DFT results

[Ru(C3H6NO2)(H2O)4]²⁺(aq), octahedral, doublet, ligand bound by 1 amine N and 1 carboxyl O; ligand, in any protonation state: L-alaninate by B3LYP-D4/C-PCM with no outer waters => ruthenium–carboxyl oxygen bond length 1.965 Å, bond length d(Ru–N) to the amine donor 2.067 Å, minimum Ru–O(H2O) bond distance 2.045 Å, maximum Ru–O distance to coordinated water 2.147 Å